{"compound": "CrMoW", "space_group": "P4/nmm, #129", "system": "(100) facet, 6.1 Å slab", "method": "DFT (r2SCAN)", "mean distance to the nearest neighbour [Å]": 2.468, "distance between the film's outermost nuclei [Å]": 4.440, "shortest distance between two atoms [Å]": 2.332}
{"compound": "AuPt₂Sn₄", "space_group": "R3̄m, #166", "system": "(101̄1) facet, 11.3 Å slab", "method": "DFT (r2SCAN)", "mean distance to the nearest neighbour [Å]": 2.722, "distance between the film's outermost nuclei [Å]": 9.800, "shortest distance between two atoms [Å]": 2.665}
{"compound": "CoTi₄", "space_group": "I4/m, #87", "system": "(100) facet, 14.0 Å slab", "method": "DFT (r2SCAN)", "mean distance to the nearest neighbour [Å]": 2.516, "distance between the film's outermost nuclei [Å]": 13.14, "shortest distance between two atoms [Å]": 2.404}
{"compound": "SrTl", "space_group": "Pm3̄m, #221", "system": "(110) facet, 11.4 Å slab", "method": "DFT (r2SCAN)", "mean distance to the nearest neighbour [Å]": 3.454, "distance between the film's outermost nuclei [Å]": 8.823, "shortest distance between two atoms [Å]": 3.412}
{"compound": "Ag₂Al₃", "space_group": "R3̄m, #166", "system": "(101̄1) facet, 7.6 Å slab", "method": "DFT (r2SCAN)", "mean distance to the nearest neighbour [Å]": 2.679, "distance between the film's outermost nuclei [Å]": 6.641, "shortest distance between two atoms [Å]": 2.632}
{"compound": "As₂AuPdSr", "space_group": "P4/nmm, #129", "system": "(100) facet, 4.5 Å slab", "method": "DFT (r2SCAN)", "mean distance to the nearest neighbour [Å]": 2.633, "distance between the film's outermost nuclei [Å]": 2.726, "shortest distance between two atoms [Å]": 2.488}
{"compound": "YScMn2CSi2", "space_group": "Cm", "system": "(010) surface, 3.7 Å film", "method": "DFT (r2SCAN)", "mean distance to the nearest neighbour [Å]": 2.120, "distance between the film's outermost nuclei [Å]": 2.277, "shortest distance between two atoms [Å]": 1.848}
{"compound": "Al₃CuSi₂Zr₃", "space_group": "P6̄2m, #189", "system": "(101̄0) facet, 5.8 Å slab", "method": "DFT (r2SCAN)", "mean distance to the nearest neighbour [Å]": 2.564, "distance between the film's outermost nuclei [Å]": 4.371, "shortest distance between two atoms [Å]": 2.529}
{"compound": "Ba₂CaS₃", "space_group": "Immm, #71", "system": "(100) facet, 8.6 Å slab", "method": "hybrid DFT (HSE06)", "mean distance to the nearest neighbour [Å]": 2.853, "distance between the film's outermost nuclei [Å]": 6.556, "shortest distance between two atoms [Å]": 2.670}
{"compound": "AgBa", "system": "slab model of the (010) surface, roughly 10 Å in thickness, outermost Ag sites occupied by Cd", "method": "DFT (PBEsol)", "mean distance to the nearest neighbour [Å]": 3.168, "height between the outermost atoms [Å]": 7.470, "distance from a replaced site to the nearest atom of the rest of the film [Å]": 2.919}
{"compound": "ordered Mg₀.₂Hg₀.₈Se₀.₂Te₀.₈", "space_group": "Imm2, #44", "system": "(100) facet, 4.6 Å slab", "method": "DFT (r2SCAN)", "mean distance to the nearest neighbour [Å]": 2.707, "distance between the film's outermost nuclei [Å]": 2.880, "shortest distance between two atoms [Å]": 2.572}
{"compound": "Ba2Sr3Ca4", "space_group": "C2/m", "system": "(100) surface, 8.3 Å film", "method": "DFT (r2SCAN)", "mean distance to the nearest neighbour [Å]": 3.999, "distance between the film's outermost nuclei [Å]": 6.840, "shortest distance between two atoms [Å]": 3.930}
{"compound": "IO₂PbSb", "system": "slab model of the (110) surface, film thickness ~11 Å, plane indexed on the ordered lattice, Br replacing the outermost I atoms", "method": "DFT (PBEsol)", "mean distance to the nearest neighbour [Å]": 2.269, "height between the outermost atoms [Å]": 10.35, "distance from a replaced site to the nearest atom of the rest of the film [Å]": 2.800}
{"compound": "PdNiSn2", "space_group": "P-3m1", "system": "(10-10) surface, 13.9 Å film", "method": "DFT (r2SCAN)", "mean distance to the nearest neighbour [Å]": 2.588, "distance between the film's outermost nuclei [Å]": 12.32, "shortest distance between two atoms [Å]": 2.540}
{"compound": "In₃Pd₂PtY₃", "space_group": "P6̄2m, #189", "system": "(101̄0) facet, 13.1 Å slab", "method": "DFT (r2SCAN)", "mean distance to the nearest neighbour [Å]": 2.833, "distance between the film's outermost nuclei [Å]": 11.50, "shortest distance between two atoms [Å]": 2.777}
{"compound": "La₃Y₂", "space_group": "R3̄m, #166", "system": "(101̄1) facet, 9.3 Å slab", "method": "DFT (r2SCAN)", "mean distance to the nearest neighbour [Å]": 3.490, "distance between the film's outermost nuclei [Å]": 8.479, "shortest distance between two atoms [Å]": 3.433}
{"compound": "HfPt₂", "system": "slab model of the (101) surface, ~13 Å thick ({301} of the parent tetragonal lattice), outermost Pt replaced by Ni", "method": "DFT (PBEsol)", "mean distance to the nearest neighbour [Å]": 2.642, "height between the outermost atoms [Å]": 10.73, "distance from a replaced site to the nearest atom of the rest of the film [Å]": 2.518}
{"compound": "KRhSe₂", "space_group": "R3m, #160", "system": "(112̄0) facet, 9.6 Å slab", "method": "DFT (r2SCAN)", "mean distance to the nearest neighbour [Å]": 2.621, "distance between the film's outermost nuclei [Å]": 8.843, "shortest distance between two atoms [Å]": 2.363}
{"compound": "AsHfRh", "system": "slab model of the (101̄0) surface, film thickness ~11 Å, plane indexed on the ordered lattice, Cr replacing the outermost Hf atoms", "method": "DFT (PBEsol)", "mean distance to the nearest neighbour [Å]": 2.524, "height between the outermost atoms [Å]": 9.820, "distance from a replaced site to the nearest atom of the rest of the film [Å]": 2.471}
{"compound": "CoNb₂", "space_group": "I4/mcm, #140", "system": "(101) facet, 5.7 Å slab", "method": "DFT (r2SCAN)", "mean distance to the nearest neighbour [Å]": 2.485, "distance between the film's outermost nuclei [Å]": 4.236, "shortest distance between two atoms [Å]": 2.432}
{"compound": "AgCu₂", "system": "slab model of the (112̄0) surface, approximately 8 Å thick, {211} in cubic notation, with platinum replacing the outermost silver", "method": "DFT (PBEsol)", "mean distance to the nearest neighbour [Å]": 2.529, "height between the outermost atoms [Å]": 7.320, "distance from a replaced site to the nearest atom of the rest of the film [Å]": 2.500}
{"compound": "Au₂Ti", "space_group": "I4/mmm, #139", "system": "(101) facet, 12.7 Å slab", "method": "DFT (r2SCAN)", "mean distance to the nearest neighbour [Å]": 2.737, "distance between the film's outermost nuclei [Å]": 11.72, "shortest distance between two atoms [Å]": 2.657}
{"compound": "BiO₃Sr", "system": "slab model of the (112̄0) surface, film thickness ~12 Å, plane indexed on the ordered lattice, Se replacing the outermost O atoms", "method": "DFT (PBEsol)", "mean distance to the nearest neighbour [Å]": 2.238, "height between the outermost atoms [Å]": 12.73, "distance from a replaced site to the nearest atom of the rest of the film [Å]": 2.551}
{"compound": "Au₂NiZn₂", "system": "slab model of the (001) surface, film thickness ~11 Å, plane indexed on the ordered lattice, Cu replacing the outermost Zn atoms", "method": "DFT (PBEsol)", "mean distance to the nearest neighbour [Å]": 2.513, "height between the outermost atoms [Å]": 8.522, "distance from a replaced site to the nearest atom of the rest of the film [Å]": 2.437}